monoclinic ClPSe in P2_1/m / rev-vdW-DF2 / hole mass (harmonic mean over directions) 1.004 m_e / median energy of the optical transitions 3.639 eV
triclinic C5H10N2O7P2 in P-1 / HSE06+D3 (remark: doubtful) / hole mass (harmonic mean over directions) 4.116 m_e
rhombohedral Bi6O12W in R-3 / r2SCAN / hole mass (harmonic mean over directions) 1.051 m_e
zinc-blende beryllium selenide, -3% biaxial strain in the (111) plane, other dimensions held / TASK / hole mass (harmonic mean over directions) 0.365 m_e
Mg2RuH6 in Fm-3m, +2% uniaxial strain along [111] / r2SCAN (remark: doubtful: two programs disagree under PBEsol) / hole mass (harmonic mean over directions) 7.183 m_e
KCdCl2Br in P4/mmm / TASK (remark: doubtful) / hole mass (harmonic mean over directions) 0.591 m_e
triclinic Ag2AlGaSe6Zn2 in P1 / PBEsol (remark: doubtful: the gap is so narrow that the bands may be inverted) / hole mass (harmonic mean over directions) 0.820 m_e
tetragonal potassium chloroplatinate (K2PtCl6) in P4/mnc / rSCAN / hole mass (harmonic mean over directions) 2.694 m_e
monoclinic GeHf2O8Zn2 in C2/m / PBEsol (remark: doubtful) / hole mass (harmonic mean over directions) 1.952 m_e
orthorhombic HLiTe in Pmc2_1, +2.25% biaxial strain in the (100) plane, other dimensions held / rev-vdW-DF2 / hole mass (harmonic mean over directions) 0.519 m_e / energy relative to the unstrained cell 2.602 meV/atom / mean in-plane stress, positive in tension 0.774 GPa
corundum-type indium sesquioxide in R-3c, +4.5% shear strain between [1-100] and [11-20] / r2SCAN (remark: doubtful) / hole mass (harmonic mean over directions) 1.490 m_e
triclinic C4H6Cl10Si4 in P-1, at 2 GPa / r²SCAN+D3(BJ) / hole mass (harmonic mean over directions) 1.766 m_e